{"compound": "MoOCl2(OH2)⁺ + O dissociation pathway of isolated MoO2Cl2(OH2)⁺", "method": "ωB97M-V//ωB97X-D3(BJ)", "remark": "not checked against measurements", "dissociation energy at 0 K [eV]": 2.98}
{"compound": "ZnCl⁻ formation by gas-phase elimination of atomic Br from ZnClBr⁻", "method": "ωB97M-V//ωB97X-D3(BJ)", "remark": "not checked against measurements", "dissociation energy at 0 K [eV]": 2.80}
{"compound": "gas-phase dissociation InH3(NCMe)⁺ (in loosely held pieces) → InH2(NCMe)⁺ + H", "system": "NCMe: acetonitrile", "method": "ωB97M-V//ωB97X-D3(BJ)", "remark": "not checked against measurements", "dissociation energy at 0 K [eV]": 0.03}
{"compound": "gas-phase reaction CF2ICF2I⁻ (weakly bound complex) → CF2ICFI + F⁻", "system": "parent molecule: tetrafluoro-1,2-diiodoethane", "method": "ωB97M-V//ωB97X-D3(BJ)", "remark": "not checked against measurements", "dissociation energy at 0 K [eV]": 3.50}
{"compound": "gas-phase dissociation GaHMeCl⁺ → GaHMe⁺ + Cl", "method": "ωB97M-V//ωB97X-D3(BJ)", "remark": "not checked against measurements", "dissociation energy at 0 K [eV]": 1.24}
{"compound": "dissociation of W(PF3)2⁺ into W(PF3)⁺ and PF3 in the gas phase", "method": "ωB97M-V//ωB97X-D3(BJ)", "remark": "not checked against measurements; a ground state's spin is unsure", "dissociation energy at 0 K [eV]": 1.36}
{"compound": "the gas-phase dissociation RuO3F⁻ → RuO3 + F⁻", "method": "ωB97M-V//ωB97X-D3(BJ)", "remark": "not checked against measurements; unsure, as CCSD(T) disagrees", "dissociation energy at 0 K [eV]": 3.22}
{"compound": "gas-phase dissociation Ga(MeCp)⁺ → Ga⁺ + MeCp", "method": "ωB97M-V//ωB97X-D3(BJ)", "remark": "not checked against measurements", "dissociation energy at 0 K [eV]": 1.58}
{"compound": "dissociation of V(OH)4⁺ into V(OH)3⁺ and OH in the gas phase", "method": "ωB97M-V//ωB97X-D3(BJ)", "remark": "not checked against measurements", "dissociation energy at 0 K [eV]": 3.37}
{"compound": "breakup of the free YO(OH)⁻ ion into separated YO and OH⁻ fragments", "method": "ωB97M-V//ωB97X-D3(BJ)", "remark": "not checked against measurements", "dissociation energy at 0 K [eV]": 3.88}
{"compound": "the gas-phase dissociation MoO2Cl2(OH2)⁺ → MoO2Cl(OH2) + Cl⁺", "method": "ωB97M-V//ωB97X-D3(BJ)", "remark": "not checked against measurements", "dissociation energy at 0 K [eV]": 5.99}
{"compound": "Se(NCO)⁻ + NCO dissociation channel of gas-phase Se(NCO)2⁻", "method": "ωB97M-V//ωB97X-D3(BJ)", "remark": "not checked against measurements", "dissociation energy at 0 K [eV]": 2.11}
{"compound": "gas-phase dissociation Hf(SiMe3)(OMe)3⁺ → Hf(OMe)3 + SiMe3⁺", "method": "ωB97M-V//ωB97X-D3(BJ)", "remark": "not checked against measurements", "dissociation energy at 0 K [eV]": 1.88}
{"compound": "MoSCl3⁻ formation by gas-phase elimination of atomic Cl from MoSCl4⁻", "method": "ωB97M-V//ωB97X-D3(BJ)", "remark": "not checked against measurements; unsure, as CCSD(T) disagrees", "dissociation energy at 0 K [eV]": 3.00}
{"compound": "gas-phase dissociation AlH2(OiPr)⁻ → AlH2⁻ + OiPr", "method": "ωB97M-V//ωB97X-D3(BJ)", "remark": "not checked against measurements", "dissociation energy at 0 K [eV]": 3.96}
{"compound": "gas-phase dissociation MgEt(NH2)⁻ → Mg(NH2)⁻ + C2H5", "method": "ωB97M-V//ωB97X-D3(BJ)", "remark": "not checked against measurements", "dissociation energy at 0 K [eV]": 1.47}
{"compound": "the gas-phase dissociation TaF5(SMe2)⁻ → TaF4(SMe2) + F⁻", "method": "ωB97M-V//ωB97X-D3(BJ)", "remark": "not checked against measurements", "dissociation energy at 0 K [eV]": 3.59}
{"compound": "TaF2⁻ formation by gas-phase elimination of atomic O from TaOF2⁻", "method": "ωB97M-V//ωB97X-D3(BJ)", "remark": "not checked against measurements; a ground state's spin is unsure", "dissociation energy at 0 K [eV]": 8.26}
{"compound": "gas-phase dissociation ZnCl2(NHMe2)⁻ → ZnCl(NHMe2) + Cl⁻", "method": "ωB97M-V//ωB97X-D3(BJ)", "remark": "not checked against measurements", "dissociation energy at 0 K [eV]": 1.53}
{"compound": "gas-phase dissociation W(NtBu)(NMe2)⁺ → W(NtBu)⁺ + NMe2", "method": "ωB97M-V//ωB97X-D3(BJ)", "remark": "not checked against measurements; a ground state's spin is unsure; spin-contaminated", "dissociation energy at 0 K [eV]": 3.94}
{"compound": "SiClI⁻ formation by gas-phase elimination of atomic H from SiHClI⁻", "method": "ωB97M-V//ωB97X-D3(BJ)", "remark": "not checked against measurements", "dissociation energy at 0 K [eV]": 3.18}
{"compound": "gas-phase dissociation ZnH(NEt2)⁺ → Zn(NEt2) + H⁺", "method": "ωB97M-V//ωB97X-D3(BJ)", "remark": "not checked against measurements", "dissociation energy at 0 K [eV]": 9.65}
{"compound": "gas-phase dissociation SnF4(thf)⁻ (in loosely held pieces) → SnF3(thf) + F⁻", "system": "thf: tetrahydrofuran", "method": "ωB97M-V//ωB97X-D3(BJ)", "remark": "not checked against measurements", "dissociation energy at 0 K [eV]": 3.21}
{"compound": "gas-phase dissociation [(NbCl5)2]⁺ → NbCl5⁺ + NbCl5", "method": "ωB97M-V//ωB97X-D3(BJ)", "remark": "not checked against measurements", "dissociation energy at 0 K [eV]": 1.04}
{"compound": "gas-phase dissociation WF5(OiPr)⁺ → WF5 + OiPr⁺ (rearranged)", "method": "ωB97M-V//ωB97X-D3(BJ)", "remark": "not checked against measurements; the ion is at best metastable", "dissociation energy at 0 K [eV]": -1.14}
{"compound": "SiF2I + I⁺ dissociation channel of isolated SiF2I2⁺", "method": "ωB97M-V//ωB97X-D3(BJ)", "remark": "not checked against measurements", "dissociation energy at 0 K [eV]": 3.66}
{"compound": "(CH3)2CN⁻ formation by gas-phase elimination of atomic H from NiPr⁻", "system": "parent molecule: isopropylnitrene", "method": "ωB97M-V//ωB97X-D3(BJ)", "remark": "not checked against measurements", "dissociation energy at 0 K [eV]": 0.94}
{"compound": "gas-phase dissociation SnMe2(vinyl)⁻ → SnMe(vinyl) + CH3⁻", "method": "ωB97M-V//ωB97X-D3(BJ)", "remark": "not checked against measurements", "dissociation energy at 0 K [eV]": 3.24}
{"compound": "RuF2 + F⁺ dissociation channel of isolated RuF3⁺", "method": "ωB97M-V//ωB97X-D3(BJ)", "remark": "not checked against measurements; a ground state's spin is unsure", "dissociation energy at 0 K [eV]": 9.91}
{"compound": "the gas-phase dissociation HfOF⁺ → HfF + O⁺", "method": "ωB97M-V//ωB97X-D3(BJ)", "remark": "not checked against measurements", "dissociation energy at 0 K [eV]": 13.08}
{"compound": "gas-phase dissociation Mo(SiMe3)F5⁻ (in loosely held pieces) → MoF5 + SiMe3⁻", "method": "ωB97M-V//ωB97X-D3(BJ)", "remark": "not checked against measurements; spin-contaminated; lacks the spin-orbit correction", "dissociation energy at 0 K [eV]": 4.53}
{"compound": "the gas-phase dissociation AlCl2(OPh)⁺ → AlCl(OPh)⁺ + Cl", "method": "ωB97M-V//ωB97X-D3(BJ)", "remark": "not checked against measurements", "dissociation energy at 0 K [eV]": 4.16}